DFT results

a-InGaZnO4 at a low density of 5.24 g/cm³, O atom (bonded to 1 In, 1 Ga and 1 Zn; 2.82 Å from the defect) at an O vacancy holding one H (charge -1; as H on metal; the missing O was bonded to 2 Ga and 1 Zn; nearest metals Zn at 1.5 Å, Ga at 1.7 Å, Ga at 2.1 Å, In at 3.3 Å and In at 3.8 Å)
functional: DFT-r2SCAN
remark: such values missed their lab check; a learned potential made the glass; metals trap two of the electrons, and in HSE06 such forms are almost never as stable as charge +1
¹⁷O C_Q: 5.63 MHz
quadrupolar asymmetry: 0.47